Simulation summary

1. AlAs<sub>5</sub>In<sub>4</sub>PSb (space group Cm): PET-MAD-S 1.6 (machine-learned potential) lowest zone-center optical phonon frequency (negative if imaginary) 35.19 cm⁻¹
2. CoCu<sub>2</sub>Ga (space group Fm-3m): MACE-MPA-0 (machine-learned potential) lowest zone-center optical phonon frequency (negative if imaginary) 151.2 cm⁻¹
3. GeO<sub>6</sub>SiSn<sub>2</sub> (space group R3): MACE-MPA-0 (machine-learned potential) lowest zone-center optical phonon frequency (negative if imaginary) 101.5 cm⁻¹
4. Ge<sub>2</sub>Se<sub>3</sub>Sn<sub>4</sub>Te<sub>3</sub> (space group P3m1): PET-OMat-S (machine-learned potential) lowest zone-center optical phonon frequency (negative if imaginary) 25.77 cm⁻¹
5. NiSe<sub>2</sub>Zn (space group R-3m), under biaxial strain of -0.8% in the (0001) plane: PET-OMat-S (machine-learned potential) lowest zone-center optical phonon frequency (negative if imaginary) 66.22 cm⁻¹
6. AlAsInSb (space group Pmm2), ε = +3.6% along [001], all other strain components zero: PBEsol lowest zone-center optical phonon frequency (negative if imaginary) 57.43 cm⁻¹
7. 4H-CdTe (space group P6<sub>3</sub>mc): Stillinger-Weber (force field) lowest zone-center optical phonon frequency (negative if imaginary) 36.44 cm⁻¹
8. 2H-I<sub>2</sub>Pb (space group P-3m1), under biaxial strain of -3% in the (0001) plane: rev-vdW-DF2 lowest zone-center optical phonon frequency (negative if imaginary) 64.73 cm⁻¹
9. TaSiC2 (space group P63mc): PBEsol lowest zone-center optical phonon frequency (negative if imaginary) 54.47 cm⁻¹
10. AlN<sub>3</sub>Ti<sub>4</sub> (space group P6<sub>3</sub>/mmc), under biaxial strain of +1% in the (0001) plane: PET-MAD-S 1.6 (machine-learned potential) lowest zone-center optical phonon frequency (negative if imaginary) 70.75 cm⁻¹
11. PtSb (space group P6<sub>3</sub>/mmc), lattice fixed to that of PtBi: PBE lowest zone-center optical phonon frequency (negative if imaginary) 20.86 cm⁻¹
12. N<sub>2</sub>SnZn (space group P3m1): PET-OMat-S (machine-learned potential) lowest zone-center optical phonon frequency (negative if imaginary) 95.33 cm⁻¹